monoclinic SrAuO2 (C2/m) by r²SCAN → bandgap pressure coefficient αP 0.8 meV/GPa, calculated bandgap volume deformation potential αV -0.07 eV, calculated hydrostatic deformation potential of the lowest direct gap (dE/d ln V) -1.54 eV, K 91.5 GPa
triclinic KBiCu2S3 (P-1) by r²SCAN → bandgap pressure coefficient αP -14.7 meV/GPa, calculated bandgap volume deformation potential αV 0.50 eV, calculated hydrostatic deformation potential of the lowest direct gap (dE/d ln V) 0.50 eV, K 33.7 GPa
tetragonal Ag2AlAsSe4 (I-4) by r²SCAN+rVV10 → bandgap pressure coefficient αP -56.4 meV/GPa, calculated bandgap volume deformation potential αV 3.14 eV, calculated hydrostatic deformation potential of the lowest direct gap (dE/d ln V) 2.10 eV, K 55.7 GPa
monoclinic YBiI6 (C2) by r²SCAN+rVV10 → bandgap pressure coefficient αP -134 meV/GPa, calculated bandgap volume deformation potential αV 1.54 eV, calculated hydrostatic deformation potential of the lowest direct gap (dE/d ln V) 0.96 eV, K 11.5 GPa
cordylite (NaBaCe2(CO3)4F) by r²SCAN+U → bandgap pressure coefficient αP -6.4 meV/GPa, calculated bandgap volume deformation potential αV 0.53 eV, calculated hydrostatic deformation potential of the lowest direct gap (dE/d ln V) 0.53 eV, logarithmic derivative of the magnetic moment with respect to volume 0.03, K 82.2 GPa
tetragonal Sr6(BP4O16)(PO4) (I-4c2) by r²SCAN → bandgap pressure coefficient αP 59.8 meV/GPa, calculated bandgap volume deformation potential αV -4.43 eV, calculated hydrostatic deformation potential of the lowest direct gap (dE/d ln V) -4.00 eV, K 74.1 GPa
orthorhombic Sr2YCu2GaO7 (Ima2) by r²SCAN → bandgap pressure coefficient αP 0.9 meV/GPa, calculated bandgap volume deformation potential αV -0.11 eV, calculated hydrostatic deformation potential of the lowest direct gap (dE/d ln V) -0.40 eV, logarithmic derivative of the magnetic moment with respect to volume 0.22, K 124 GPa
Cs2MnCl4F2 (I4/mmm) by r²SCAN+U+rVV10 → bandgap pressure coefficient αP -78.6 meV/GPa, calculated bandgap volume deformation potential αV 1.23 eV, calculated hydrostatic deformation potential of the lowest direct gap (dE/d ln V) 1.23 eV, logarithmic derivative of the magnetic moment with respect to volume 0.09, K 15.7 GPa
Ag2BeSnSe4 (I-42m) by r²SCAN+rVV10 → bandgap pressure coefficient αP 21.7 meV/GPa, calculated bandgap volume deformation potential αV -1.29 eV, calculated hydrostatic deformation potential of the lowest direct gap (dE/d ln V) -1.29 eV, K 59.2 GPa
monoclinic MgAl4O7 (C2/c) by r²SCAN → bandgap pressure coefficient αP 41.5 meV/GPa, calculated bandgap volume deformation potential αV -5.82 eV, calculated hydrostatic deformation potential of the lowest direct gap (dE/d ln V) -5.82 eV, K 140 GPa
Sb2O(SO4)(TeO3) (P-1) by r²SCAN → bandgap pressure coefficient αP -24.3 meV/GPa, calculated bandgap volume deformation potential αV 0.90 eV, K 37.0 GPa
monoclinic KCeGeSe4 (P2_1) by r²SCAN+rVV10 → bandgap pressure coefficient αP -14.7 meV/GPa, calculated bandgap volume deformation potential αV 0.34 eV, calculated hydrostatic deformation potential of the lowest direct gap (dE/d ln V) 0.28 eV, logarithmic derivative of the magnetic moment with respect to volume 0.07, K 23.3 GPa
monoclinic PbS3 (P2_1/m) by r²SCAN+rVV10 → bandgap pressure coefficient αP -156 meV/GPa, calculated bandgap volume deformation potential αV 2.73 eV, calculated hydrostatic deformation potential of the lowest direct gap (dE/d ln V) 2.70 eV, K 17.5 GPa
rhombohedral Sr3(BO3)2 (R-3c) by r²SCAN → bandgap pressure coefficient αP 93.5 meV/GPa, calculated bandgap volume deformation potential αV -6.51 eV, calculated hydrostatic deformation potential of the lowest direct gap (dE/d ln V) -7.00 eV, K 69.6 GPa
Ca5Al6O14 (Cmc21) by r²SCAN → bandgap pressure coefficient αP 37.8 meV/GPa, calculated bandgap volume deformation potential αV -4.24 eV, calculated hydrostatic deformation potential of the lowest direct gap (dE/d ln V) -4.10 eV, K 112 GPa
orthorhombic AuV2S4 (Imm2) by r²SCAN → bandgap pressure coefficient αP -2.8 meV/GPa, calculated bandgap volume deformation potential αV 0.16 eV, calculated hydrostatic deformation potential of the lowest direct gap (dE/d ln V) 2.44 eV, logarithmic derivative of the magnetic moment with respect to volume 3.35, K 57.7 GPa